Computed values

BaCa3Ni [Pm-3m] by DFT-r2SCAN => minimum Ca–Ni interatomic distance 2.86 Å, minimum Ba–Ca interatomic distance 4.04 Å
SnAuNb2 [#139] by DFT-r2SCAN => minimum Au–Sn interatomic distance 2.87 Å, shortest Nb–Nb distance 2.87 Å
Au10LaSr [#47] by DFT-r2SCAN => shortest Au–Au distance 2.78 Å, minimum La–Au interatomic distance 3.23 Å, minimum Sr–Au interatomic distance 3.25 Å
TaAsPCl13 [#36] by r2SCAN+rVV10 => minimum P–Cl interatomic distance 1.95 Å, minimum As–Cl interatomic distance 2.19 Å, minimum Ta–Cl interatomic distance 2.34 Å
TcRbH2Cl8 [#2] by r2SCAN+rVV10 => minimum H–Cl interatomic distance 1.30 Å, minimum Tc–Cl interatomic distance 2.31 Å, minimum Rb–Cl interatomic distance 3.27 Å
Sr2MgAg2 [C2/c] by DFT-r2SCAN => minimum Mg–Ag interatomic distance 2.88 Å, minimum Sr–Ag interatomic distance 3.37 Å
Ti3Mo2Ga [Cmmm] by DFT-r2SCAN => minimum Ti–Mo interatomic distance 2.68 Å, minimum Ti–Ga interatomic distance 2.69 Å
Pd6MnAs [#123] by DFT-r2SCAN => minimum Mn–Pd interatomic distance 2.76 Å, minimum Pd–As interatomic distance 2.76 Å, shortest Pd–Pd distance 2.76 Å
LaNi2AsP [P4/nmm] by DFT-r2SCAN => minimum Ni–P interatomic distance 2.33 Å, minimum Ni–As interatomic distance 2.39 Å, minimum La–Ni interatomic distance 3.06 Å
AuCu4Ca2As3 [#115] by DFT-r2SCAN => minimum Cu–As interatomic distance 2.32 Å, minimum Cu–Au interatomic distance 2.53 Å, minimum Ca–As interatomic distance 3.13 Å
RuLa4Te3 [#13] by r2SCAN+rVV10 => minimum La–Ru interatomic distance 2.64 Å, minimum La–Te interatomic distance 3.20 Å
C7H7BBr2O4 [P-1] by r2SCAN+rVV10 => minimum H–O interatomic distance 0.98 Å, minimum C–H interatomic distance 1.08 Å, minimum C–O interatomic distance 1.23 Å, minimum B–O interatomic distance 1.36 Å, shortest C–C distance 1.38 Å, minimum C–Br interatomic distance 1.89 Å